VKCs$_2$F$_6$ (Fm$\bar{3}$m) by DFT (PBEsol) → PBEsol temperature derivative of pressure at constant volume and 300 K 3.40 MPa/K, adiabatic dT/dP at room temperature (DFT-PBEsol) 13.2 K/GPa
antiperovskite AlHo$_3$C by DFT (PBEsol) → PBEsol temperature derivative of pressure at constant volume and 300 K 1.91 MPa/K, absolute value of the mean linear thermal expansion coefficient at room temperature (PBEsol) 7.5 ppm/K
Th2PtGe2 (P63mc) by DFT (PBEsol) → PBEsol temperature derivative of pressure at constant volume and 300 K 3.08 MPa/K, absolute value of the thermal pressure coefficient at room temperature (PBEsol) 3.08 MPa/K
NbSiAs (P4/nmm) by DFT (PBEsol) → PBEsol temperature derivative of pressure at constant volume and 300 K 3.54 MPa/K
Nb4SnB2S (P-6m2) by DFT (PBEsol) → PBEsol temperature derivative of pressure at constant volume and 300 K 3.42 MPa/K
Al$_3$VB$_4$ (R$\bar{3}$m) by DFT (PBEsol) → PBEsol temperature derivative of pressure at constant volume and 300 K 5.28 MPa/K
Mo$_3$Nb (Fm$\bar{3}$m) by DFT (PBEsol) → PBEsol temperature derivative of pressure at constant volume and 300 K 3.87 MPa/K, absolute value of the mean linear thermal expansion coefficient at room temperature (PBEsol) 5.1 ppm/K
hexagonal ZrP (P63/mmc) by DFT (PBEsol) → PBEsol temperature derivative of pressure at constant volume and 300 K 3.04 MPa/K, absolute value of the mean linear thermal expansion coefficient at room temperature (PBEsol) 7.0 ppm/K
hexagonal niobium disilicide by DFT (PBEsol) → PBEsol temperature derivative of pressure at constant volume and 300 K 3.89 MPa/K
D022 hafnium trialuminide (I4/mmm) by DFT (PBEsol) → PBEsol temperature derivative of pressure at constant volume and 300 K 3.42 MPa/K